Na2As7Te12 (space group C2/m) by r²SCAN => net magnetization 0.00 Bohr magnetons per atom
Cu1 Ir5 La12 O36 (space group P-1) by r²SCAN => enthalpy of formation -2.41 eV per atom
Bi1 Hf1 Ta1 (space group P4/nmm) by r²SCAN => mean atomic volume 24.4 Å³ per atom
Ga1 Ge5 Na1 Ni34 Zn23(001) (space group Cmmm) by RPBE => adsorption energy of intact CO2 (RPBE) -0.83 eV